Simulation summary

r2SCAN run on LaAgZnAs2 in P3m1 finished: volumetric mass density = 6.722 g/cm3, average nearest-neighbor distance = 2.691 angstrom, lattice parameter along the a axis = 4.334 angstrom, lattice parameter c = 7.014 angstrom, mean As-site bond distance (CN = 4) = 2.639 angstrom
r2SCAN run on cubic BaZrRhAl in F4̄3m finished: volumetric mass density = 7.110 g/cm3, average nearest-neighbor distance = 3.007 angstrom, lattice parameter along the a axis = 6.944 angstrom, mean Ba-site bond distance (CN = 8) = 3.007 angstrom
PBEsol run on orthorhombic La₂Pd₃ in Immm finished: volumetric mass density = 9.131 g/cm3, average nearest-neighbor distance = 2.794 angstrom, lattice parameter along the a axis = 4.789 angstrom, unit-cell parameter b = 5.470 angstrom, lattice parameter c = 8.290 angstrom, mean La-site bond distance (CN = 15) = 3.338 angstrom
r²SCAN+rVV10 run on hexagonal MgGeTe₂ in P6₃mc finished: volumetric mass density = 4.592 g/cm3, average nearest-neighbor distance = 2.793 angstrom, lattice parameter along the a axis = 4.296 angstrom, lattice parameter c = 15.93 angstrom, mean distance between the Te site and its first-shell neighbors = 2.805 angstrom